Simulation summary

- the gas-phase dissociative electron attachment e⁻ + PhNMe2 → C7H8N (SMILES C[N]c1ccccc1) + CH3⁻, parent molecule: N,N-dimethylaniline: ωB97M-V//ωB97X-D3(BJ) (remark: not checked against measurements) thermochemical threshold E$_{th}$(0 K) 2.93 eV
- the gas-phase dissociative electron attachment e⁻ + RhCl4 → RhCl3 + Cl⁻: r²SCAN-D4//ωB97X-D3(BJ) (remark: not checked against measurements; a ground state's spin is unsure) thermochemical threshold E$_{th}$(0 K) -1.18 eV
- the gas-phase dissociative ionization e⁻ + AgF2 → AgF + F⁺ + 2 e⁻: ωB97M-V//ωB97X-D3(BJ) (remark: not checked against measurements) thermochemical threshold E$_{th}$(0 K) 19.35 eV
- gas-phase reaction e + HfF$_{4}$(C$_{2}$H$_{4}$) → HfF$_{3}$(C$_{2}$H$_{4}$) + F⁺ + 2e: r²SCAN-D4//ωB97X-D3(BJ) (remark: not checked against measurements) thermochemical threshold E$_{th}$(0 K) 23.48 eV
- gas-phase dissociative electron attachment e⁻ + Hf(MeCp)2Me(OMe) → Hf(MeCp)2(OMe) + CH3⁻: PBE0-D3(BJ)//ωB97X-D3(BJ) (remark: not checked against measurements) thermochemical threshold E$_{th}$(0 K) 2.76 eV
- Cl⁻ + Ga(OH)⁺ ion-pair channel of gas-phase GaCl(OH) under electron impact: B2GP-PLYP-D3(BJ)//ωB97X-D3(BJ) (remark: not checked against measurements) thermochemical threshold E$_{th}$(0 K) 8.18 eV
- the gas-phase dissociative ionization e⁻ + RhOCl2 → RhCl2 + O⁺ + 2 e⁻: ωB97M-V//ωB97X-D3(BJ) (remark: not checked against measurements) thermochemical threshold E$_{th}$(0 K) 16.90 eV
- the gas-phase dissociative ionization e⁻ + GeF(NH2)2 → Ge(NH2)2⁺ + F + 2 e⁻: PBE0-D3(BJ)//ωB97X-D3(BJ) (remark: not checked against measurements) thermochemical threshold E$_{th}$(0 K) 11.81 eV
- dissociative electron capture by gaseous CFI to give CF⁻ and atomic iodine: ωB97M-V//ωB97X-D3(BJ) (remark: not checked against measurements) thermochemical threshold E$_{th}$(0 K) 1.40 eV
- gas-phase dissociative ionization e⁻ + HfCl4(NHMe2) → HfCl3(NHMe2) + Cl⁺ + 2 e⁻: PBE0-D3(BJ)//ωB97X-D3(BJ) (remark: not checked against measurements) thermochemical threshold E$_{th}$(0 K) 18.03 eV
- the gas-phase ion-pair formation e⁻ + V(O)Me3 → VMe3⁺ (rearranged) + O⁻ + e⁻: B2GP-PLYP-D3(BJ)//ωB97X-D3(BJ) (remark: not checked against measurements) thermochemical threshold E$_{th}$(0 K) 12.44 eV
- reaction GeOBr(g) + e⁻ → GeO⁺(g) + Br(g) + 2e⁻: PBE0-D3(BJ)//ωB97X-D3(BJ) (remark: not checked against measurements) thermochemical threshold E$_{th}$(0 K) 11.82 eV
- gas-phase dissociative ionization e⁻ + Si(NH2)(OMe)2 → Si(OMe)2 + NH2⁺ + 2 e⁻: CCSD(T)//ωB97X-D3(BJ) (remark: not checked against measurements) thermochemical threshold E$_{th}$(0 K) 13.54 eV
- the gas-phase dissociative electron attachment e⁻ + ReO3(NH2) → ReO2(NH2)⁻ + O: CCSD(T)//ωB97X-D3(BJ) (remark: not checked against measurements; a large triples correction) thermochemical threshold E$_{th}$(0 K) 4.26 eV
- the gas-phase dissociative ionization e⁻ + SnMe3(NCO) → SnMe2(NCO)⁺ + CH3 + 2 e⁻: ωB97M-V//ωB97X-D3(BJ) (remark: not checked against measurements) thermochemical threshold E$_{th}$(0 K) 9.92 eV
- gas-phase dissociative ionization e⁻ + tBuNH2 → (CH3)2CNH2⁺ + CH3 + 2 e⁻, parent molecule: tert-butylamine: B2GP-PLYP-D3(BJ)//ωB97X-D3(BJ) (remark: this method's mean absolute error is over its lab check's limit) thermochemical threshold E$_{th}$(0 K) 8.56 eV
- the gas-phase dissociative electron attachment e⁻ + Hguan → CH3CHNC(N(CH3)2)NHCH(CH3)2⁻ + CH3, parent molecule: N,N'-diisopropyl-N'',N''-dimethylguanidine: ωB97M-V//ωB97X-D3(BJ) (remark: not checked against measurements) thermochemical threshold E$_{th}$(0 K) 3.25 eV
- dissociative electron capture by gaseous MoF$_{2}$ to give MoF⁻ and atomic fluorine: PBE0-D3(BJ)//ωB97X-D3(BJ) (remark: not checked against measurements; a ground state's spin is unsure) thermochemical threshold E$_{th}$(0 K) 4.47 eV
- process e⁻ + WCl$_{5}$(OH$_{2}$) → WCl$_{5}$⁻ + H$_{2}$O (DEA, gas phase): ωB97M-V//ωB97X-D3(BJ) (remark: not checked against measurements) thermochemical threshold E$_{th}$(0 K) -2.93 eV
- gas-phase DEA reaction TiI$_{2}$ + e⁻ → TiI + I⁻: B2GP-PLYP-D3(BJ)//ωB97X-D3(BJ) (remark: not checked against measurements) thermochemical threshold E$_{th}$(0 K) 0.80 eV
- electron-impact cracking of CO(OH)$_{2}$ gas to HOCO⁺ + OH + 2e⁻, parent molecule: carbonic acid: PBE0-D3(BJ)//ωB97X-D3(BJ) thermochemical threshold E$_{th}$(0 K) 12.83 eV
- gas-phase DEA reaction SiFCl$_{2}$I + e⁻ → SiCl$_{2}$I + F⁻: ωB97M-V//ωB97X-D3(BJ) (remark: not checked against measurements) thermochemical threshold E$_{th}$(0 K) 3.14 eV
- gas-phase reaction e + AlCl(NCO) → Al(NCO) + Cl⁺ + 2e: PBE0-D3(BJ)//ωB97X-D3(BJ) (remark: not checked against measurements) thermochemical threshold E$_{th}$(0 K) 16.14 eV
- the gas-phase dissociative electron attachment e⁻ + MoO2S → MoOS + O⁻: B2GP-PLYP-D3(BJ)//ωB97X-D3(BJ) (remark: not checked against measurements) thermochemical threshold E$_{th}$(0 K) 4.74 eV